First-principles data

When the complex formed by a Sn-on-Si substitution and a Sn-on-Si substitution in α-quartz SiO2 (charge -1, spin 1/2, about C1 symmetry, nucleus: Sn with 4 O at 1.94 to 2.03 Å, part of the defect, 2.03 Å from the atom with the most spin) is calculated with HSE06 (remark: a lower, rearranged state exists), the local spin population from Voronoi analysis is 0.237 electrons, the s-orbital spin population in the atom's PAW sphere is 0.101 electrons, the p contribution to the site's PAW-sphere spin magnetisation is 0.041 electrons, the integrated d spin density inside the atomic PAW sphere is 0.026 electrons and the f-projected spin magnetization within the atom's PAW sphere is 0.015 electrons.

When a single Au adatom on monolayer WS2 under 1.5% of biaxial tension is calculated with rev-vdW-DF2 (remark: the same calculation in r2SCAN+rVV10 missed its lab check on metal adatoms), the energy of adsorption from the free atom (negative for stable adsorption) is -0.831 eV.